* europium(11-20) (P63/mmc), d_slab = 11.4 Å: hybrid DFT (HSE06) calculated band gap 0.00 eV; vs experiment: bulk Eu (phase not stated): band gap 0 eV (metallic, no gap)
* La3Cu4P4 (Immm), neutral P vacancy (5-fold site), 33-atom cell: DFT (PBEsol) density of states within about 0.4 eV of the Fermi level 0.412 states/eV per atom
* Cu6NiCo(11-20) (P3m1), d_slab = 6.2 Å: DFT (r2SCAN) work function 4.41 eV
* Ru2ZrSiGe (I4mm): DFT (PBEsol) formation energy -0.65 eV per atom
* Ir3B2 (Fdd2), neutral interstitial helium atom, 30-atom host supercell: DFT (PBEsol) density of states within about 0.4 eV of the Fermi level 0.550 states/eV per atom
* K2P2O5F2 (C2/c), neutral vacancy on the potassium sublattice, 44-atom host supercell: DFT (PBEsol) net spin moment of the cell 1 μB, largest spin moment on one atom 0.084 μB
* Ba2BiNbO6 (C2/m), (010) surface, 6.0 Å film: DFT (r2SCAN) surface energy 0.46 J/m²
* Cd3Zn3S4Te2 (Cm): HISS+SOC calculated widest gap near the Fermi level 1.478 eV, calculated gap between filled and empty levels 1.478 eV
* Cu9Ag(101) (P4/mmm), d_slab = 5.1 Å: DFT (r2SCAN) calculated band gap 0.00 eV
* CdRb2F2Cl2(100) (I4/mmm), d_slab = 4.6 Å: DFT (r2SCAN) electron affinity 1.92 eV
* Ge3SiC4 (Pm), gallium on the silicon site, sublattice concentration 1/4: GFN1-xTB (tight binding) (remark: doubtful: it relaxed to a cell whose proportions differ from the given one's by over 8%) density of states within about 0.4 eV of the Fermi level 0.260 states/eV per atom
* Ba2SiSSe3 (P21/m): hybrid DFT (HSE06) formation energy -1.67 eV per atom
* NiAs-type magnesium telluride (P63/mmc): ωB97X calculated widest gap near the Fermi level 5.476 eV, calculated gap between filled and empty levels 5.476 eV; vs experiment: MgTe (phase not stated): band gap 3.49 eV
* CuIrMg4 (P4/mmm): PET-OMat-S (machine-learned potential) (remark: without LO-TO splitting) highest zone-center phonon 342 cm⁻¹
* InCu2Sb (Pmc21): DFT (PBEsol) formation energy 0.05 eV per atom
* Sn2InMg7 (I4/mmm), neutral vacancy on the tin sublattice, 30-atom host supercell: rev-vdW-DF2 density of states within about 0.4 eV of the Fermi level 0.341 states/eV per atom